Simulation summary

cubic Y2O3 in Ia-3, F on O's site next to a vacancy of O, charge 0, spin 1/2, about C1 symmetry, nucleus: Y with 4 O at 2.22 to 2.35 Å and 1 F at 2.58 Å, with the most spin by r2SCAN on HSE06 geometries => spin density integrated over the atom's Voronoi cell 0.307 electrons
orthorhombic TiSi in Pnma, #62, vacancy-mediated migration of rhenium, on Ti's site, paired with a vacancy of Ti, axes b < c < a by r2SCAN (remark: not checked against measurements; activation energies built on it missed their lab check) => energy barrier for migration parallel to [010] 3.56 eV, upper-bound activation energy for migration in three dimensions 3.75 eV, highest transition-state energy among the impurity hops, referenced to the ground-state impurity–vacancy complex 3.56 eV